Calculated properties

## pair of bare Ru(0001) and, as its reference, amorphous HfO2 with 6.7 OH/nm², initial uptake of tricarbonyl(trimethylenemethane)ruthenium after the inhibitor butylphosphonic acid (100 Pa; a full layer wherever it stays), p_precursor = 10 Pa
transition-state theory on optB88-vdW//r²SCAN+rVV10 (no better than guessing on published processes) results
remark: r2SCAN+rVV10 missed its lab check on sticking probabilities; first steps on ideal surfaces, not a film's selectivity; one patch of a glass that a learned potential made; this approach missed its lab check on selectivity; uptake on HfO2 may be too high; uptake on Ru(0001) is rough
log10 of the uptake selectivity for Ru(0001) over HfO2 (ratio of rates) at 150 °C: -41.2
log10 of the uptake selectivity for Ru(0001) over HfO2 (ratio of rates) at 250 °C: -33.5